According to PBEsol+DMFT, Ag substituting for Pt (site 3 of 5) in Pt12Ni3Cu (P4/mmm) (4.17% Ag) has a largest paramagnetic-state d-shell local moment at long times of 0.394 μB and a largest instantaneous d-shell moment m_inst of 1.029 μB.

At the PBEsol+DMFT level, the yttrium copper oxide YCu₂O₄ (I4₁/a) shows a largest paramagnetic-state d-shell local moment at long times of 0.327 μB, a largest instantaneous d-shell moment m_inst of 0.864 μB and an effective mass enhancement of 2.117.